{"compound": "Ti-V-Cr-Mn compound TiVCrMn", "space_group": "P4mm, No. 99", "system": "(110) surface plane, 6.1 Å thick layer", "method": "DFT-r2SCAN", "remark": "doubtful: the cells may be in different spin or electronic states, so their differences needn't come from the stated change", "surface energy γ [J/m^2]": 2.00}
{"compound": "Ba2CaAl2As4", "space_group": "P-1", "system": "Sn substituting for Al, 1 in 8", "method": "DFT-HSE06", "remark": "doubtful", "energy of substitution [eV]": 1.73}
{"compound": "Mg-Sc-Ni compound MgScNi", "system": "(001) slab, ~8 Å thick, indexed on the ordered crystal's axes, outermost Mg replaced by Zn", "method": "HSEsol+SOC", "theoretical bandgap [eV]": 0.00}
{"compound": "BaMg2NO8P", "space_group": "P3, No. 143", "method": "DFT (LDA)", "effective mass of electrons [m₀]": 0.51}
{"compound": "cadmium gallium hafnium oxide (CdGa2HfO6)", "space_group": "P-3m1, No. 164", "system": "(10-10) surface plane, 11.9 Å thick layer", "method": "DFT-HSE06", "theoretical bandgap [eV]": 2.79}
{"compound": "ScSnTe", "space_group": "P4/nmm", "method": "PET-MAD-S 1.6 (machine-learned potential)", "volume per atom [A^3/atom]": 25.2}
{"compound": "potassium antimony hexafluoride", "space_group": "Fm-3m, No. 225", "system": "(001) surface plane, 4.5 Å thick layer", "method": "DFT-r2SCAN", "theoretical minimum direct energy gap [eV]": 6.349}
{"compound": "V-Pd compound VPd5", "space_group": "Cmmm, No. 65", "system": "(100) surface plane, 7.7 Å thick layer", "method": "DFT-r2SCAN", "net spin moment [μB/atom]": 0.26}
{"compound": "ordered Cd0.25Hg0.75Te", "space_group": "Amm2, No. 38", "system": "bismuth substitutional on mercury (Bi(Hg)) (site 1 of 2), 1 in every 12 substituted", "method": "vdW-DF3-opt1", "remark": "doubtful: it includes the strain energy of another functional's geometry", "energy of substitution [eV]": 0.96}
{"compound": "CdC4N2H4Cl2", "space_group": "C2/m, No. 12", "system": "(100) surface plane, 5.8 Å thick layer", "method": "DFT-r2SCAN", "theoretical bandgap [eV]": 2.50}
{"compound": "magnesium mercury zinc telluride (MgHg3Zn2Te6)", "space_group": "P3m1, No. 156", "system": "aluminum substitutional on mercury (Al(Hg)) (site 1 of 3), 1 in every 9 substituted", "method": "DFT-PBEsol", "remark": "doubtful", "energy of substitution [eV]": -0.04}
{"compound": "AsBr6CdTl", "space_group": "P312, No. 149", "system": "(11-20) surface plane, 3.5 Å thick layer", "method": "DFT (LDA)", "remark": "doubtful: it includes the strain energy of another functional's geometry", "surface energy γ [J/m^2]": 0.22}
{"compound": "monoclinic tungsten diphosphide", "method": "r2SCAN+SOC", "average DOS within approximately ±0.4 eV of the Fermi level [states/eV per atom]": 0.296}
{"compound": "Hf-Pd-Zn compound HfPd9Zn2", "space_group": "P4/mmm, No. 123", "system": "platinum substitutional on palladium (Pt(Pd)) (site 2 of 4), 1 in every 36 substituted", "method": "DFT-HSE06", "average DOS within approximately ±0.4 eV of the Fermi level [states/eV per atom]": 0.596}
{"compound": "Hf2N2O", "space_group": "C2/m, No. 12", "system": "(100) surface plane, 11.1 Å thick layer", "method": "MACE-MPA-0 (machine-learned potential)", "surface energy γ [J/m^2]": 1.54}
{"compound": "francium potassium yttrium bromide (Fr2KYBr6)", "space_group": "Fm-3m, No. 225", "system": "(110) surface plane, 8.2 Å thick layer", "method": "DFT-HSE06", "theoretical bandgap [eV]": 5.08}
{"compound": "Ag2CuAlSe4", "space_group": "I-4", "system": "neutral Ag vacancy (site 1 of 2), 32-atom cell, from the pure elements", "method": "DFT-PBEsol", "formation enthalpy [eV]": 1.12}
{"compound": "Pb5CdS6", "space_group": "C2/m", "system": "(010) surface, 18.5 Å film", "method": "r2SCAN+rVV10", "EA [eV]": 3.76}
{"compound": "SrNiCuSi", "space_group": "P-6m2", "system": "(11-20) surface, 10.1 Å film", "method": "GAM", "theoretical bandgap [eV]": 0.00}
{"compound": "ordered Cd0.25Hg0.75Se0.25Te0.75", "space_group": "Amm2, No. 38", "system": "neutral interstitial selenium (Se(i)), 32-atom supercell, elemental reference states", "method": "DFT (LDA)", "remark": "doubtful: it includes the strain energy of another functional's geometry", "formation enthalpy [eV]": 1.44}
{"compound": "Ti-Ni-Zn-Al compound TiNi2ZnAl4", "space_group": "C2/m, No. 12", "system": "manganese substitutional on titanium (Mn(Ti)), 1 in every 4 substituted", "method": "optB88-vdW", "average DOS within approximately ±0.4 eV of the Fermi level [states/eV per atom]": 0.406, "spin polarization P close to the Fermi level [%]": 7.20, "net μ_spin per cell [μ_B]": 1.154, "max. atomic spin moment m_s [μ_B]": 1.920}
{"compound": "Ag2GeIn2O6", "space_group": "C2/m, No. 12", "system": "neutral vacancy on the indium sublattice (V(In)), 33-atom supercell, elemental reference states", "method": "r2SCAN+D3(BJ)", "formation enthalpy [eV]": 7.17}
{"compound": "TiRuCoGe", "space_group": "F-43m", "method": "DFT-r2SCAN", "net spin moment [μB/atom]": 0.25}
{"compound": "BiSbSc2", "space_group": "Pbcm, No. 57", "system": "(010) surface plane, 7.2 Å thick layer", "method": "v2-sregTM", "E_vac − E_F [eV]": 4.63}